crystal  symmetry  system  functional  result  experimental value
NaAgF6  R-3  -  DFT-r2SCAN  unit-cell edge length a 5.075 Å; lattice constant c 14.59 Å  -
KCrO2  C2/m  Pt substituting for Cr, 1 in 8  TASK  largest on-site spin moment 3.083 μB  -
Cu2CdGeS2Te2  Fmm2  neutral S interstitial, 32-atom cell  DFT-r2SCAN  largest displacement of a host atom 1.035 Å  -
Hf3Ti4C2N5  R3m  -  DFT-PBEsol  E_f -1.6 eV/atom  -
CdSiP₂  I4̄2d  -  DFT-PBEsol  E_f -0.2 eV/atom  formation enthalpy = -108.8 kJ/mol
Ta₂NbWSi₈  P2/m  V_Ta[0] (site 1 of 2), 24-atom simulation cell  DFT-HSE06  D(E) averaged from about 0.4 eV below to about 0.4 eV above E_F 0.256 states/eV per atom  -
thiogallate-type CdAl₂S₄  -  V_Cd[0], 35-atom simulation cell  DFT (LDA)  total magnetization of the cell 2 μB; largest on-site spin moment 0.388 μB  -
RhAl₈(100) surface  I4/mmm  film 8.4 angstroms in thickness  DFT-HSE06  theoretical energy band gap 0.0 eV  -